Within hybrid DFT (HSE06), a zirconium-on-silicon substitution neighboring hydrogen in an interstitial position (Zr_{Si}–Hᵢ) in low quartz (silica) (charge 0, spin 1/2, about C1 symmetry, nucleus: O with 2 Si at 1.61 Å, 3.72 Å from the atom with the most spin) (remark: this charge is never the stable one) is found to have a net p spin on the atom (in its PAW sphere) of 0.015 electrons.